HSE06 predicts that the $\mathrm{Va_{Al}}$–$\mathrm{N_{O}}$ complex in α-Al$_{2}$O$_{3}$ (q = -1, S = 1/2, approximately C1 symmetry) has a net spin on all the Al atoms of 0.01 electrons, a net spin on all the N atoms of 0.84 electrons and a net spin on all the O atoms of 0.15 electrons.